DFT results

TiOsAs (space group P4/nmm) | r²SCAN+rVV10 | D_calc: 11.11 g/cm^3 | energy relative to the most stable decomposition products: 244 meV atom⁻¹ | E_coh per atom: 6.00 eV/atom | density of states at the Fermi level: 0.61 per eV per atom
D019 Fe₃Ga (space group P6₃/mmc) | DFT (PBE) | D_calc: 8.11 g/cm^3 | energy relative to the most stable decomposition products: 14 meV atom⁻¹ | E_coh per atom: 4.45 eV/atom | density of states at the Fermi level: 0.56 per eV per atom
VSb₂O₅ (space group C2/c) | DFT (PBE) | D_calc: 4.52 g/cm^3 | energy relative to the most stable decomposition products: 25 meV atom⁻¹ | E_coh per atom: 4.97 eV/atom; vs measured: density 5.26 g/cm³ (stibivanite-2M, calculated from X-ray cell)
Y2NiGe2 (space group C2/m) | r2SCAN meta-GGA | D_calc: 6.43 g/cm^3 | energy relative to the most stable decomposition products: 10 meV atom⁻¹ | E_coh per atom: 5.02 eV/atom | density of states at the Fermi level: 0.49 per eV per atom
Ba2PdTeO6 (space group I4/m) | r2SCAN meta-GGA | D_calc: 6.90 g/cm^3 | energy relative to the most stable decomposition products: 41 meV atom⁻¹ | E_coh per atom: 4.66 eV/atom
Mn₄NCl₅ (space group C2) | r²SCAN+U | D_calc: 3.35 g/cm^3
TeO2 (space group I-42d) | r²SCAN+D4 | D_calc: 6.14 g/cm^3 | energy relative to the most stable decomposition products: 86 meV atom⁻¹; vs measured: TeO2 (tetragonal, P41212): density 5.99 g/cm³ (298 K, X-ray density)
Ag3NiSbO5 (space group C2/m) | r2SCAN meta-GGA | D_calc: 7.19 g/cm^3 | energy relative to the most stable decomposition products: 27 meV atom⁻¹ | E_coh per atom: 3.87 eV/atom | density of states at the Fermi level: 0.03 per eV per atom
Na₅TlSe₄ (space group C2) | r2SCAN meta-GGA | D_calc: 3.76 g/cm^3 | E_coh per atom: 2.78 eV/atom
LiOsO₃ (space group P6₃) | r2SCAN meta-GGA | D_calc: 7.85 g/cm^3 | energy relative to the most stable decomposition products: 47 meV atom⁻¹ | E_coh per atom: 5.11 eV/atom
NbIrGa (space group F4̄3m) | r2SCAN meta-GGA | D_calc: 10.87 g/cm^3 | energy relative to the most stable decomposition products: 48 meV atom⁻¹ | E_coh per atom: 5.98 eV/atom | density of states at the Fermi level: 1.46 per eV per atom
CsBi₂Fe₂O₇ (space group P312) | r²SCAN+U | D_calc: 6.18 g/cm^3 | energy relative to the most stable decomposition products: 104 meV atom⁻¹ | density of states at the Fermi level: 0.03 per eV per atom
CaMnF₅ (space group C2/c) | DFT (PBE) | D_calc: 3.00 g/cm^3 | energy relative to the most stable decomposition products: -5 meV atom⁻¹ | E_coh per atom: 4.74 eV/atom
Rh₃Be₂Si (space group P3̄m1) | r2SCAN meta-GGA | D_calc: 8.77 g/cm^3 | energy relative to the most stable decomposition products: -29 meV atom⁻¹ | E_coh per atom: 5.63 eV/atom | density of states at the Fermi level: 0.16 per eV per atom
Rb₃K₁₁Br₁₄ (space group Imm2) | r²SCAN+rVV10 | D_calc: 2.76 g/cm^3 | E_coh per atom: 3.12 eV/atom
LuZn₂PS₂ (space group P6₃mc) | r²SCAN+rVV10 | D_calc: 5.54 g/cm^3 | energy relative to the most stable decomposition products: 5 meV atom⁻¹ | E_coh per atom: 4.19 eV/atom
CdAs₂ (space group I4₁22) | r²SCAN+rVV10 | D_calc: 5.83 g/cm^3 | energy relative to the most stable decomposition products: -25 meV atom⁻¹ | E_coh per atom: 2.62 eV/atom; vs measured: density 5.86 g/cm³ (293 K)
Li₂FePdO₄ (space group P1̄) | r2SCAN meta-GGA | D_calc: 5.24 g/cm^3 | energy relative to the most stable decomposition products: 110 meV atom⁻¹ | E_coh per atom: 4.38 eV/atom
ScInTe2 (space group P-3m1) | r²SCAN+rVV10 | D_calc: 5.61 g/cm^3 | E_coh per atom: 3.93 eV/atom | density of states at the Fermi level: 0.125 per eV per atom
Sc₂As (space group P4/nmm) | DFT (PBE) | D_calc: 4.56 g/cm^3 | energy relative to the most stable decomposition products: 12 meV atom⁻¹ | E_coh per atom: 4.72 eV/atom | density of states at the Fermi level: 0.80 per eV per atom
TlNpO₃ (space group Pm3̄m) | r2SCAN meta-GGA | D_calc: 10.16 g/cm^3 | energy relative to the most stable decomposition products: 62 meV atom⁻¹ | E_coh per atom: 5.53 eV/atom
Cs₃NbO₂(O₂)₂ (space group P4̄2m) | r2SCAN meta-GGA | D_calc: 4.43 g/cm^3 | E_coh per atom: 4.40 eV/atom
Sc₂W₃Os₂Ir (space group P4/mmm) | r2SCAN meta-GGA | D_calc: 15.78 g/cm^3 | E_coh per atom: 7.29 eV/atom | density of states at the Fermi level: 0.35 per eV per atom
FeCoRuGe (space group F4̄3m) | r2SCAN meta-GGA | D_calc: 9.57 g/cm^3 | energy relative to the most stable decomposition products: 47 meV atom⁻¹ | E_coh per atom: 5.09 eV/atom | density of states at the Fermi level: 0.22 per eV per atom